Calculations on monoclinic NiMo<sub>2</sub>FeTa<sub>2</sub> (C2/m) with GGA-PBEsol yield a near-Fermi-level density of states (DOS, window half-width ≈ 0.4 eV) of 1.018 states/eV per atom, a Hill shear modulus of 95.96 GPa, an E<sub>Hill</sub> of 255.6 GPa, a max. Γ phonon freq. (computed cell) of 343.7 cm-1, an energy of mixing ΔE<sub>mix</sub> (reference states: Ta<sub>2</sub>Fe<sub>3</sub>Ni and Ta<sub>2</sub>Mo<sub>3</sub>Ni, both in space group R-3m) of 16.66 meV per atom and a Poisson's ratio from the Hill-averaged bulk and shear moduli of 0.332.

With optB86b-vdW, we obtain for tetragonal PtBaSi<sub>3</sub> (I4mm) a near-Fermi-level density of states (DOS, window half-width ≈ 0.4 eV) of 0.337 states/eV per atom.

With r²SCAN, we obtain for tetragonal AlWNb<sub>2</sub> (P4/mmm) a near-Fermi-level density of states (DOS, window half-width ≈ 0.4 eV) of 0.658 states/eV per atom and a max. Γ phonon freq. (computed cell) of 327.0 cm-1.

With r²SCAN, we obtain for cubic BiNi<sub>4</sub>In<sub>4</sub>Sb<sub>3</sub> (P-43m) a near-Fermi-level density of states (DOS, window half-width ≈ 0.4 eV) of 0.398 states/eV per atom.

Calculations on orthorhombic Co<sub>3</sub>FeB<sub>2</sub> (Fmm2) with GGA-PBEsol yield a near-Fermi-level density of states (DOS, window half-width ≈ 0.4 eV) of 0.962 states/eV per atom, a spin polarization P close to the Fermi level of -45.08 %, a Hill shear modulus of 109.9 GPa, an E<sub>Hill</sub> of 290.8 GPa, a max. Γ phonon freq. (computed cell) of 554.4 cm-1 and a maximum local spin moment of 1.947 Bohr magnetons.

With SCAN+rVV10, we obtain for tetragonal Al<sub>4</sub>PtPd (P4/mmm) (remark: doubtful) a near-Fermi-level density of states (DOS, window half-width ≈ 0.4 eV) of 0.313 states/eV per atom.

Calculations on orthorhombic Al<sub>2</sub>PtNi<sub>2</sub>Ca (Cmmm) with r²SCAN yield a near-Fermi-level density of states (DOS, window half-width ≈ 0.4 eV) of 0.381 states/eV per atom, a max. Γ phonon freq. (computed cell) of 385.8 cm-1 and an energy of mixing ΔE<sub>mix</sub> (reference states: CaNi<sub>3</sub>Al<sub>2</sub> and CaPt<sub>3</sub>Al<sub>2</sub>, both in space group P6/mmm) of -44.36 meV per atom.

With rVV10, we obtain for 1T-chromium diselenide a near-Fermi-level density of states (DOS, window half-width ≈ 0.4 eV) of 0.639 states/eV per atom, a spin polarization P close to the Fermi level of 67.68 %, a max. Γ phonon freq. (computed cell) of 244.9 cm-1 and a maximum local spin moment of 2.520 Bohr magnetons.